First-principles data

| crystal | space group | theory | remark | result |
|---|---|---|---|---|
| orthorhombic Sr₂Ag₄Zn₅ | Fmmm, #69 | r²SCAN | - | bandwidth of hyperbolic dispersion 0.00 eV; avg. Im ε_inter for λ from 800 to 2500 nm 31 |
| hexagonal PtZnIn | P-62m, #189 | r²SCAN | - | bandwidth of hyperbolic dispersion 0.00 eV; avg. Im ε_inter for λ from 800 to 2500 nm 72 |
| MgCrSi2O6 | C2/c | HSE | - | calculated direct band gap 3.68 eV |
| monoclinic C₇H₆ClNS | P2₁/c, #14 | r2SCAN+rVV10 | - | E_hull 245 meV atom⁻¹; crystal binding energy relative to isolated atoms 4.88 eV atom⁻¹; density 1.53 g/cm3 |
| tetragonal AgIn₅Ga₄ | P4/mmm, #123 | r²SCAN | - | reflectance at 450 nm 90 %; reflectance at 550 nm 90 %; reflectance at 633 nm 90 %; reflectance at 650 nm 89 % |
| orthorhombic Ti₂NbGa₃ | Cmmm, #65 | r²SCAN | - | Vzz at the Ti nucleus 3.23 ×10²¹ V/m²; Ti quadrupolar asymmetry parameter ηQ 0.00; magnitude of CQ(Ti) 19.3 MHz; position of the highest-frequency peak in the titanium NQR spectrum 4.13 MHz; Vzz at the Nb nucleus 4.57 ×10²¹ V/m²; Nb quadrupolar asymmetry parameter ηQ 0.15 |
| tetragonal Zr₅ZnSb₉ | P4/n, #85 | r²SCAN | - | bulk resistivity times mean free path along the axis where the product is largest 113 ×10⁻¹⁶ Ω m² |
| monoclinic C₆H₁₅NO₄ | C2, #5 | r2SCAN+rVV10 | - | conduction-band effective mass 4.80 m₀ |
| TaTl3Po4 | I-43m | r2SCAN+rVV10 | One compound that might be among its lowest competing phases, Ta21Po13 (structure by analogy, space group P6mm, with 136 atoms in its primitive cell), went uncalculated, so the energy above the hull may be too low | E_hull 41 meV atom⁻¹ |
| orthorhombic Mg₂NiPt | Cmmm, #65 | r²SCAN | - | atomic volume 14.7 Å³/atom |
| La6Ni2Al | Immm | r²SCAN | - | electron occupation of the 5d subshell per lanthanum atom 2.3; centroid of the occupied La 5d PDOS (EF = 0) -1.52 eV; electron occupation of the 4f subshell per lanthanum atom 0.2; centroid of the occupied La 4f PDOS (EF = 0) -1.36 eV; electron occupation of the 3d subshell per nickel atom 8.8; centroid of the occupied Ni 3d PDOS (EF = 0) -2.28 eV |
| rhombohedral K₄Y₃UTe₈ | R-3m, #166 | r2SCAN+rVV10 | - | electron DOS mass mde 0.82 m₀; effective density of states in the conduction band at room temperature 1.9e+19 cm⁻³; energy offset of the next same-spin conduction band 0.00 eV; E_CBM(opposite spin) − E_CBM 0.10 eV; mh 9.5 m₀; density-of-states mass md* for holes 4.7 m₀ |